* orthorhombic IrCoZn6 intermetallic (space group #25), neutral zinc-site vacancy (V_Zn) (site 1 of 4), simulation box of 32 atoms: rev-vdW-DF2 electronic density of states near the Fermi level (within about 0.4 eV) 0.439 states/eV per atom
* orthorhombic MoAu2 intermetallic (space group #63): mBEEF electronic density of states near the Fermi level (within about 0.4 eV) 0.797 states/eV per atom
* HfZrGa6 (space group P4/mmm): r²SCAN electronic density of states near the Fermi level (within about 0.4 eV) 0.376 states/eV per atom
* orthorhombic V4Mo2MnFe intermetallic (space group #25): HSE12 electronic density of states near the Fermi level (within about 0.4 eV) 0.325 states/eV per atom
* tetragonal V5Se4 (vanadium selenide) (space group #87), vanadium-site ruthenium (Ru_V) (12-fold site), 1/15 substitution: r²SCAN electronic density of states near the Fermi level (within about 0.4 eV) 0.737 states/eV per atom
* D022 NbAl3 (space group #139): AM05 electronic density of states near the Fermi level (within about 0.4 eV) 0.172 states/eV per atom
* TaAg2Cu (space group P4/mmm): r²SCAN electronic density of states near the Fermi level (within about 0.4 eV) 0.501 states/eV per atom
* Ti2CoIr3 (space group R-3m): PBEsol electronic density of states near the Fermi level (within about 0.4 eV) 1.295 states/eV per atom